Simulation summary

compound, system, functional, remark, result
C2H5 adsorbed on Mo(110) precovered with 1.1 PhMe per nm², simulation cell of 1.75 nm² in the surface plane, rev-vdW-DF2, this method missed its lab check on clean surfaces; the clean surface's cell may differ in width, adsorption energy difference from the bare surface (positive if weaker) 0.10 eV
interstitial H at the Σ5 (310)[001] symmetric tilt grain boundary in fcc Cu, "one H atom per 0.20 nm² of boundary, pulled along its normal at 0 K with the lateral lattice held, 40-site bicrystal 3.6 Å across at its narrowest with boundaries 12 Å apart", DFT (PBEsol), not checked against measurements; usually a few % past an instability, peak normal stress σ_max in an ab initio tensile test 17.2 GPa